{"formula": "substitutional B on Si site 1 (2 Ge and 2 Si neighbors) in layer 1 of the a-Ti₀.₅₀(Si,Ge)0.50/Si₀.₅Ge₀.₅ interface (sample 13)", "xc": "HSE06+SOC", "dopant segregation energy referenced to the bulk [eV]": -0.7, "change in electron barrier height (ΔΦ_B,n) [eV]": 0.08}
{"formula": "Ge hopping along Si⁰-Ge(for Si³⁺)-O at a Si(001)/SiO2 interface, model A (entry 1: Si-Si 2.39 Å, Si-O-Si 118°)", "xc": "HSE06", "activation barrier E_a for the diffusion jump [eV]": 1.04}
{"formula": "Σ9(221) CSL boundary in Rh with O inserted interstitially at site 1", "xc": "r2SCAN", "segregation energy normalised per defect [eV]": -1.08, "grain boundary excess volume [Å]": 0.466}
{"formula": "Σ5(310) grain boundary in Cu (structure 2)", "xc": "r²SCAN (CP2K, on a learned potential's structure, mesh ang: 28, transmission mesh ang: 130)", "area-specific resistance (ASR) [fΩ m²]": 0.202}
{"formula": "Ru (202̄1) grain boundary with O at interstitial site 3", "xc": "r²SCAN (our DFT code, on a learned potential's structure, mesh ang: 28, transmission mesh ang: 130)", "area-specific resistance (ASR) [fΩ m²]": 0.567}
{"formula": "arsenic impurity occupying silicon site 4 in plane 3, surrounded by 4 Si, at an amorphous Ti₀.₅₀Si₀.₅₀ contact on silicon (sample 15)", "xc": "r²SCAN (our DFT code, on VASP's structure)", "dopant segregation energy referenced to the bulk [eV]": -0.47, "change in electron barrier height (ΔΦ_B,n) [eV]": -0.480}
{"formula": "(101̄4) GB in Ru (model 2)", "xc": "r2SCAN", "grain boundary energy per unit area [J m⁻²]": 1.90, "grain boundary excess volume [Å]": 0.279, "area-specific resistance (ASR) [fΩ m²]": 0.511}
{"formula": "Al for Si in the film (site 1, with 2 Ti and 4 Si as neighbours) at a contact of amorphous Ti0.50Si0.50 on Si, sample 6", "xc": "r²SCAN (VASP, unrelaxed)", "dopant segregation energy referenced to the bulk [eV]": -1.10, "change in electron barrier height (ΔΦ_B,n) [eV]": 0.190}
{"formula": "O2 on Rh(111), with oxygen at 1/2 ML", "xc": "the mean of r²SCAN and BEEF-vdW", "O₂ dissociation barrier height [eV]": 0.45, "energy of dissociative adsorption of O₂ [eV]": -1.57, "φ of the starting surface before O₂ is added [eV]": 6.44}
{"formula": "a Σ3(111) grain boundary in W with H in hole 1", "xc": "r2SCAN", "segregation energy normalised per defect [eV]": -1.12, "grain boundary energy per unit area [J m⁻²]": 1.58, "grain boundary excess volume [Å]": 0.385, "area-specific resistance (ASR) [fΩ m²]": 1.402}
{"formula": "Sb substituting for Si in the amorphous Ti₀.₅₀(Si,Ge)0.50 contact film on Si₀.₅Ge₀.₅ (site 22 with 7 Ti, 1 Ge and 1 Si neighbors, wide sample 4)", "xc": "a tunnelling model on HSE06+SOC", "log₁₀ of contact resistivity ρ_c in Ω-cm²": -8.81}
{"formula": "Σ = 11 (113) boundary in rhodium containing one B interstitial at position 1 and one H interstitial at position 2", "xc": "LDA (CP2K, on a learned potential's structure, mesh ang: 28, transmission mesh ang: 130)", "area-specific resistance (ASR) [fΩ m²]": 0.438}
{"formula": "H₃Si–NH₂ bond insertion by SiH₂", "xc": "ωB97M-V (PySCF, def2-TZVPD)", "well depth of the reactant complex [kJ/mol]": 96.21}
{"formula": "O adsorbed on monolayer Rh on Os(0001)", "xc": "HSE06 (VASP, free layers: 2, k points: 12, layers: 4)", "O adsorption energy at 1/4 ML coverage [eV]": -1.66, "incremental adsorption energy of O from 1/4 to 1/2 ML coverage [eV]": -1.20, "adsorbate-induced work function change at 1/4 ML [eV]": 1.22}
{"formula": "Σ5(210) grain boundary in copper with carbon segregated to interstitial site 1", "xc": "r²SCAN (CP2K, on a learned potential's structure, mesh ang: 28, transmission mesh ang: 130)", "area-specific resistance (ASR) [fΩ m²]": 0.621}
{"formula": "Ru (202̄1) grain boundary with C at interstitial site 1", "xc": "r²SCAN (our DFT code, on a learned potential's structure, mesh ang: 28, transmission mesh ang: 180)", "area-specific resistance (ASR) [fΩ m²]": 0.542}
{"formula": "a Σ11(113) grain boundary in Mo with S in hole 1", "xc": "r2SCAN", "segregation energy normalised per defect [eV]": -2.97, "grain boundary energy per unit area [J m⁻²]": 0.6, "grain boundary excess volume [Å]": 0.631, "area-specific resistance (ASR) [fΩ m²]": 1.132}
{"formula": "substitutional Ga on Si site 1 (2 Ge and 2 Si neighbors) in layer 1 of the a-Ti₀.₅₀(Si,Ge)0.50/Si₀.₅Ge₀.₅ interface (sample 13)", "xc": "r²SCAN (our DFT code, on VASP's structure)", "dopant segregation energy referenced to the bulk [eV]": -0.26, "change in electron barrier height (ΔΦ_B,n) [eV]": 0.09}
{"formula": "a Σ11(113) grain boundary in Cu with O for its tight atom, in a 2-fold cell", "xc": "r2SCAN", "segregation energy normalised per defect [eV]": -0.0500, "grain boundary energy per unit area [J m⁻²]": 0.31, "grain boundary excess volume [Å]": 0.691}
{"formula": "substitutional antimony dopant at the amorphous-Ti₀.₅₀Si₀.₅₀-on-Si contact (wide sample 9, atomic layer 1, Si site 2, neighbouring atoms: 1 Ti and 4 Si)", "xc": "HSE06 (our DFT code, unrelaxed, spin orbit: False)", "dopant segregation energy referenced to the bulk [eV]": -0.76, "change in electron barrier height (ΔΦ_B,n) [eV]": -0.105}
{"formula": "Sb hopping along O-Si⁴⁺-O in amorphous SiO2, model A (around 53: Si-O-Si 132° and 145°)", "xc": "r²SCAN (VASP, on a learned potential's structure)", "E_f (relative to the atom in c-Si) [eV]": 1.84, "total-energy change for the migration step [eV]": 0.950, "activation barrier E_a for the diffusion jump [eV]": 1.71}
{"formula": "W Σ13(134) GB with substitutional S at the large-volume site and substitutional P at the small-volume site", "xc": "r2SCAN", "segregation energy normalised per defect [eV]": -2.02, "grain boundary energy per unit area [J m⁻²]": 0, "grain boundary excess volume [Å]": 1.15, "area-specific resistance (ASR) [fΩ m²]": 1.657}
{"formula": "arsenic impurity occupying silicon site 1 in plane 2, surrounded by 4 Si, at an amorphous Ni₀.₅₀Si₀.₅₀ contact on silicon (sample 3)", "xc": "a tunnelling model on HSE06+SOC", "log₁₀ of contact resistivity ρ_c in Ω-cm²": -9.22}
{"formula": "reaction of F₃Si–OSiF₃ with HF and H₂O", "xc": "CCSD(T) (Psi4, jul-cc-pV(D+d)Z)", "reaction barrier height ΔE‡ [eV]": -0.173}
{"formula": "formation of H₃Si–BCl–Cl by insertion of BCl into H₃Si–Cl", "xc": "CCSD(T) at the basis limit", "well depth of the reactant complex [kJ/mol]": 5.64, "insertion activation energy ΔE‡ [kJ/mol]": 31.41, "energy change of the reaction [kJ/mol]": -228.42}
{"formula": "sulfur impurity occupying silicon site 1 in plane 1, surrounded by 4 Si, at an amorphous Ni₀.₅₀Si₀.₅₀ contact on silicon (sample 3)", "xc": "HSE06+SOC", "dopant segregation energy referenced to the bulk [eV]": -1.74, "change in electron barrier height (ΔΦ_B,n) [eV]": -0.756}
{"formula": "oxygen on the (0001) face of hafnium subjected to +2% strain", "xc": "the mean of r²SCAN and BEEF-vdW", "O adsorption energy at 1/4 ML coverage [eV]": -6.29, "incremental adsorption energy of O from 1/4 to 1/2 ML coverage [eV]": -6.12, "differential O chemisorption energy (1/2 → 1 ML) [eV]": -5.40, "adsorbate-induced work function change at 1/4 ML [eV]": -0.30, "O–surface stretching frequency at 1/4 ML [cm-1]": 424, "layer inversion energy for the two outermost layers under adsorbed oxygen [eV/atom]": 0.00}
{"formula": "C-doped a-Ti₀.₅₀Si₀.₅₀/Si contact (sample 18, dopant on Si site 12 in the film, coordination 8 Ti + 1 Si)", "xc": "r²SCAN (our DFT code, on VASP's structure, smearing ev: 0.3)", "dopant segregation energy referenced to the bulk [eV]": 0.09, "change in electron barrier height (ΔΦ_B,n) [eV]": 0.03}
{"formula": "oxygen adsorbed on Ti(0001) after dosing 100 L O₂ at 250 K", "xc": "r²SCAN (VASP)", "E_ads of the last O atoms [eV]": -4.74, "mean adsorption energy of oxygen [eV]": -5.93}
{"formula": "silicon moving by the Si(0)-Si(3+)-O route at the boundary of SiO₂ with (001)-oriented silicon (entry 14 of model A, Si-Si length 2.34 Å, Si-O-Si angle 138 deg)", "xc": "HSE06", "E_f (relative to the atom in c-Si) [eV]": 4.05}
{"formula": "C_Ge substitutional defect with 1 Ti, 2 Ge and 1 Si nearest neighbors at site 3 in plane 1 of Si₀.₅Ge₀.₅/a-Ti₀.₃₃(Si,Ge)0.67 interface sample 2", "xc": "HSE06+SOC", "dopant segregation energy referenced to the bulk [eV]": 0.56, "change in electron barrier height (ΔΦ_B,n) [eV]": 0.02}
{"formula": "oxygen adsorbed on Ni(111) after dosing 30 L O₂ at 200 K", "xc": "kinetic Monte Carlo on r²SCAN (VASP)", "coverage of adsorbed oxygen [ML]": 0.44}